V$_2$WSi$_6$ (C222, orthorhombic) / PBEsol / lowest ω$_{opt}$(Γ) (< 0 if imaginary): 156.7 1/cm / λ$_{ep}$: 0.287 / electron mean free path λ (300 K): 6.660 nm
Sn$_5$GeSi$_3$C (Cm, monoclinic) / PET-MAD-S 1.6 (machine-learned potential) / lowest ω$_{opt}$(Γ) (< 0 if imaginary): 51.97 1/cm
PbCdSn2Se4 (Pmmm) / r2SCAN / lowest ω$_{opt}$(Γ) (< 0 if imaginary): -50.22 1/cm
TaW7 (P4/mmm) / GFN1-xTB (tight binding) / lowest ω$_{opt}$(Γ) (< 0 if imaginary): 110.1 1/cm
HfPd$_6$Zn (P4/mmm, tetragonal), ε$_{biax}$ = +1.5% in the (001) plane, all other strains zero / PBEsol / lowest ω$_{opt}$(Γ) (< 0 if imaginary): 98.55 1/cm
MgCdPd$_3$Si (R3m, rhombohedral), -0.8% [1$\bar{1}$00] uniaxial strain / MACE-MPA-0 (machine-learned potential) / lowest ω$_{opt}$(Γ) (< 0 if imaginary): -37.41 1/cm
Li$_2$TiCl$_6$ (R$\bar{3}$, rhombohedral) / r²SCAN+D3(BJ) / lowest ω$_{opt}$(Γ) (< 0 if imaginary): 98.22 1/cm
TiAgAl (P6$_3$/mmc, hexagonal), at the lattice parameters of TiPdAl / HSE06 / lowest ω$_{opt}$(Γ) (< 0 if imaginary): 75.49 1/cm
Sr$_2$CuAl (R3m, rhombohedral), at the lattice parameters of Sr$_2$PtAl / PBEsol / lowest ω$_{opt}$(Γ) (< 0 if imaginary): 68.56 1/cm
AlBN2 (Cm), -0.75% biaxial strain in the (001) plane / r²SCAN+rVV10 / lowest ω$_{opt}$(Γ) (< 0 if imaginary): 247.4 1/cm / average κ$_L$ at room temperature: 224.1 W/mK / isotopically pure lattice thermal conductivity κ$_{pure}$ at room temperature, averaged over x, y and z: 231.9 W/mK
GaPOS$_3$ (P1, triclinic), -2.4% [001] uniaxial strain / r2SCAN / lowest ω$_{opt}$(Γ) (< 0 if imaginary): 97.39 1/cm / average electronic part of the relative permittivity: 4.474 / long-wavelength refractive index n$_∞$ averaged over polarisation directions: 2.115
K$_2$Ag$_2$ThS$_4$ (C2/m, monoclinic), -1.6% [100] uniaxial strain / PBEsol / lowest ω$_{opt}$(Γ) (< 0 if imaginary): 62.27 1/cm